[HSEsol] Hf₄TiSSe₉ (No. 8), 2D sheet, 2-layer stack: electron affinity χ = 5.17 eV
[HISS] ZrPbO₄ (No. 15), substitutional S on the O site, substituted fraction x = 1/16: calculated max. energy gap near E_F = 3.476 eV, calculated energy gap between occupied and unoccupied states = 3.476 eV
[SevenNet-0 (machine-learned potential)] V₃MoB₄ (No. 6): modulus of rigidity (Hill average) = 97.49 GPa, Hill-averaged Young's modulus = 262.0 GPa, frequency of the highest optical mode at Γ in the computed cell = 692.6 cm^-1, mixing enthalpy with respect to Pnma VB and Pnma MoB = 16.68 meV atom⁻¹, Voigt-Reuss-Hill Poisson ratio ν_VRH = 0.344, longitudinal sound speed in the polycrystalline material = 8.009 km s⁻¹
[r2SCAN] Nb₂PtSi₂ (No. 12), neutral missing Si atom (next to 7 Nb, 1 Pt and 1 Si), 30 atoms per supercell: mean outward relaxation of the nearest neighbours around the defect = -0.192 Å, maximum host-atom displacement Δr_max = 2.075 Å
[SG4] Au₈Ag₃In₂ (No. 65): DOS near E_F (about ±0.4 eV) = 0.310 states/eV per atom
[rev-vdW-DF2] Sb₃AsTe₃ (No. 12), neutral missing As atom, 42 atoms per supercell: DOS near E_F (about ±0.4 eV) = 0.261 states/eV per atom
[N12] CsAg₃F₆ (No. 1), neutral missing F atom (site 5 of 6), 30-atom simulation cell, with respect to the elemental phases (remark: doubtful: it includes the strain energy of another functional's geometry): defect formation enthalpy ΔH_f = 1.89 eV
[HISS] LaPdSn2 (Cmcm), (100) surface, 6.7 Å film: work function Φ = 3.88 eV
[r2SCAN] La₃PAs₂(010) (No. 71), thickness t = 12.1 Å: electron affinity χ = 3.70 eV
[PBEsol] Mn₅Si(101̄0) (No. 189), thickness t = 7.3 Å (remark: doubtful): work function Φ = 4.12 eV
[PBEsol] Ba₈V₇O₂₂ (No. 166), substitutional Mo on the vanadium site (site 4 of 4), substituted fraction x = 1/7: DOS near E_F (about ±0.4 eV) = 0.413 states/eV per atom, spin polarization P close to the Fermi level = 46.50 %, net μ_spin per cell = 5.999 μ_B, largest local spin magnetic moment μ_spin = 1.419 μ_B
[HISS] Mg₂Cd₃S₅(112̄0) (No. 166), thickness t = 7.5 Å: electron affinity χ = 3.97 eV
[r2SCAN] ScGaO3 (C2/c), P substituting for O (next to 1 Ga and 2 Sc), 1 in 24: net μ_spin per cell = 1 μ_B, largest local spin magnetic moment μ_spin = 0.396 μ_B
[r2SCAN+SOC] VMo₄Ir₅(110) (No. 123), thickness t = 7.7 Å: work function Φ = 4.73 eV
[MS-B86bl] NbPd₂Al₃ (No. 123), substitutional vanadium on the Nb site, substituted fraction x = 1/4: DOS near E_F (about ±0.4 eV) = 0.385 states/eV per atom
[r2SCAN] AlB2-type YB₂ (No. 191), substitutional In on the Y site, substituted fraction x = 1/8: a-axis length = 3.263 Å, cell parameter along the c axis = 3.884 Å, average bond length at the dopant site (12 nearest neighbors) = 2.733 Å, change in average atomic volume = -1.731 %